First-principles data

Calculations on SrThAsP (F$\bar{4}$3m, cubic) with a fit to the RPA's screening (on r²SCAN's bands) yield an inverse screening length μ of 1.24 Å⁻¹.
With a fit to the RPA's screening (on r²SCAN's bands), we obtain for cubic spinel zinc orthogermanate an inverse screening length μ of 1.48 Å⁻¹.
Calculations on Ba$_{2}$MoO$_{5}$ (P2$_{1}$2$_{1}$2$_{1}$, orthorhombic) with a fit to the RPA's screening (on r²SCAN's bands) yield an inverse screening length μ of 1.39 Å⁻¹.
Calculations on ilmenite-type zinc metagermanate (R$\bar{3}$, rhombohedral) with a fit to the RPA's screening (on r²SCAN's bands) yield an inverse screening length μ of 1.50 Å⁻¹.
With a fit to the RPA's screening (on r²SCAN's bands), we obtain for Pb$_{2}$TeI$_{2}$ (R$\bar{3}$m, rhombohedral) an inverse screening length μ of 1.11 Å⁻¹.
Calculations on BeAl$_{4}$S$_{7}$ (C2/m, monoclinic) with a fit to the RPA's screening (on r²SCAN's bands) yield an inverse screening length μ of 1.29 Å⁻¹.
With a fit to the RPA's screening (on r²SCAN's bands), we obtain for rock salt lead monosulfide an inverse screening length μ of 1.22 Å⁻¹.
Calculations on Sb(BO$_{3}$)(TeO$_{3}$) (P2$_{1}$, monoclinic) with a fit to the RPA's screening (on r²SCAN's bands) yield an inverse screening length μ of 1.36 Å⁻¹.